Simulation summary

According to r2SCAN, C on Al's site in α-Al2O3 (space group R-3c) (charge -1) has a shortest C–O interatomic distance of 1.26 angstrom, a spring constant for stretching between carbon and the closest oxygen atom of 39.0 eV/Å², a 2nd shortest C-O interatomic distance around C of 2.00 angstrom, a bond-stretching force constant between carbon and its 2nd closest oxygen atom of -0.3 eV/Å², an interatomic distance r(C–O) to the 3rd closest O atom of 2.19 angstrom and a k_stretch(C–O) for the 3rd nearest O of 0.5 eV/Å².